DFT results

Crystal; Functional; Result; experimental value
F-43m AlAs(110) on Fd-3m Ge(110); r²SCAN+rVV10 with HSE06 band edges; valence offset (film less substrate) -1.29 eV; the interface of Ge with AlAs: valence band offset 0.95 eV (Ge's edge is the higher)
Pd(111) on MoC(10−10) (tungsten carbide structure); r²SCAN+rVV10; "work of separation 4.57 J/m²; work of adhesion (at most twice the metal's surface energy) 3.78 J/m²; contact angle 0 degrees; spacing 1.72 Å"; -
HfSiO4(100) grown on Sr2PdO3(101); r²SCAN+rVV10 with HSE06 band edges; "valence offset (film less substrate) -3.01 eV; conduction offset (film less substrate) 2.25 eV"; -
P63/mmc Hf3Al3C5(0001) on P21/m TiS3(001); r²SCAN+rVV10; "shortest distance across 2.30 Å; interface dipole -1.37 eV"; -